Calculated properties

interfacial Sb at coincident Mo(110)/TiN(001), Γ = 1/0.84 atoms/nm², 12:10 interface supercell, twisted by 26.2°, TiN lattice strained -1.9% and -4.1% by PBEsol (remark: the same calculation in r2SCAN missed its lab check; an idealized interface, with no sites tried inside the TiN; the fracture surfaces are metastable) → Rice-Wang change in the work of separation per solute atom (negative if embrittling) (solute on the Mo fracture surface) -2.40 eV
H impurity at the coincidence interface of (111)-oriented Cu and (110)-oriented W, one solute per 1.11 nm² of interface, lattice-matched at 10:8 surface cells with a 5.3° twist, mismatch strain of -0.3% and -2.3% taken up by W by PBEsol (remark: the same calculation in r2SCAN missed its lab check; an idealized interface, with no sites tried inside the W; the conductor would break within itself first) → Rice-Wang change in the work of separation per solute atom (negative if embrittling) (solute on the Cu fracture surface) -0.39 eV
Bi at the Σ13 (510)[001] symmetric tilt grain boundary in bcc Mo, one solute atom per 0.76 nm² by PBEsol (remark: only its sign in r2SCAN was checked against measurements) → Rice-Wang change in the work of separation per solute atom (negative if embrittling) (solute left where the cleavage finds it) -2.46 eV
interstitial B at the coincidence interface of Si-terminated CoSi2(111) with N-terminated wurtzite AlN(000-1), Γ = 1/1.10 atoms/nm², 9:13 interface supercell, twisted by 13.9°, AlN lattice strained 0.7% and 0.7% by r2SCAN (remark: this method missed its lab check; an idealized interface, with no sites tried inside the AlN; it's nearly two separate defects in one place; may depend strongly on the coverage; on the faces it's nearly two separate defects; the conductor would break within itself first) → Rice-Wang change in the work of separation per solute atom (negative if embrittling) (solute on the CoSi2 fracture surface) 0.01 eV, change in the work of separation per area (solute on the CoSi2 fracture surface) 0.00 J/m²
Ag substituting for Si at the (011) twin boundary in MnP-type NiSi, one solute atom per 0.66 nm² by RPBE (remark: not checked against measurements) → Rice-Wang change in the work of separation per solute atom (negative if embrittling) (solute at its most stable site on either fracture surface) -1.19 eV
Ta at the Σ19(331)[1-10] STGB in fcc Cu, one solute per 1.11 nm² of boundary area by PBEsol (remark: only its sign in r2SCAN was checked against measurements) → Rice-Wang change in the work of separation per solute atom (negative if embrittling) (solute at its most stable site on either fracture surface) 0.19 eV
Ru replacing Si at the coincidence heterointerface of the tetragonal polymorph of MoSi<sub>2</sub>, (110) face, and the Ti-terminated (111) face of TiN, Γ = 1/0.71 atoms/nm², 4:9 interface supercell, twisted by 0.1°, TiN lattice strained 0.9% and 0.6% by RPBE (remark: the same calculation in r2SCAN missed its lab check; an idealized interface, with no sites tried inside the TiN; the conductor would break within itself first) → Rice-Wang change in the work of separation per solute atom (negative if embrittling) (solute on the MoSi2 fracture surface) -0.71 eV
Si-site P at the coincidence heterointerface of CoSi<sub>2</sub>(111) and cubic (3C) SiC(111) with both surfaces terminated by Si, Γ = 1/1.10 atoms/nm², 9:13 interface supercell, twisted by 13.9°, SiC lattice strained 1.5% and 1.5% by PBEsol (remark: the same calculation in r2SCAN missed its lab check; an idealized interface, with no sites tried inside the SiC; includes a transfer of charge that parted faces wouldn't have) → Rice-Wang change in the work of separation per solute atom (negative if embrittling) (solute on the SiC fracture surface) 0.11 eV
Cu substituting for Ni at the Σ5 (310)[001] symmetric tilt grain boundary in fluorite NiSi<sub>2</sub>, one solute per 0.92 nm² of boundary area by PBEsol (remark: not checked against measurements; the fracture surfaces are metastable; the cut leaves faces that lie above the crystal's plain ones) → Rice-Wang change in the work of separation per solute atom (negative if embrittling) (solute at its most stable site on either fracture surface) -0.31 eV
P substituting for Si at the coincidence interface of tetragonal WSi2(110) with Ta-terminated WC-type TaN(0001), one solute atom per 0.71 nm², matched at 4:9 surface cells, rotated by 0.2°, TaN strained by 3.1% and 2.3% by r2SCAN (remark: this method missed its lab check; an idealized interface, with no sites tried inside the TaN; the host has moments that may be an artifact; the conductor would break within itself first) → Rice-Wang change in the work of separation per solute atom (negative if embrittling) (solute on the WSi2 fracture surface) -0.03 eV, change in the work of separation per area (solute on the WSi2 fracture surface) -0.01 J/m²
indium at the coincidence-lattice interface of molybdenum (110) with the (0001) face of β-phase Si<sub>3</sub>N<sub>4</sub>, Γ = 1/1.05 atoms/nm², 15:2 interface supercell, twisted by 19.5°, Si<sub>3</sub>N<sub>4</sub> lattice strained 3.6% and 1.5% by PBEsol (remark: the same calculation in r2SCAN missed its lab check; an idealized interface, with no sites tried inside the Si3N4; the fracture surfaces are metastable) → Rice-Wang change in the work of separation per solute atom (negative if embrittling) (solute on the Mo fracture surface) -1.17 eV
Ge at the Σ13 (31-40)[0001] symmetric tilt grain boundary in hcp Ru, one solute atom per 0.83 nm² by PBEsol (remark: only its sign in r2SCAN was checked against measurements) → Rice-Wang change in the work of separation per solute atom (negative if embrittling) (solute at its most stable site on either fracture surface) -1.18 eV